Calculated properties

- RbCs2K2F5 in C2/m: r2SCAN+rVV10 electron effective mass 0.46 m_e